Simulation summary

Compound & Space group & Case & Method & Remark & Result \\
\hline
InGaZnO4 & P2/m & Zn on Ga's site next to Zn on Ga's site, Ga and Zn ordered in rows, charge +1, spin 3/2, about Cs symmetry & r2SCAN on HSE06 geometries & - & net spin on all the Ga atoms -0.02 electrons; net spin on all the In atoms -0.02 electrons; net spin on all the O atoms 2.80 electrons; net spin on all the Zn atoms 0.23 electrons \\
GaN & - & interstitial H atom (H_{i}), charge state 0, total spin 1/2, approximate point group C3v & PBEsol on HSE06 geometries & this charge is never the stable one & net spin on all the Ga atoms 0.09 electrons; net spin on all the H atoms 0.50 electrons; net spin on all the N atoms 0.41 electrons \\